Calculated properties

antifluorite magnesium methanide (110) surface, d_slab = 11.5 Å; PBEsol+D3(BJ); electron affinity 3.48 eV
WZrMn₂O₈ (010) surface (Cmmm, No. 65), d_slab = 10.5 Å; HSE06 (remark: not the ground state); E_vac − E_VBM 7.54 eV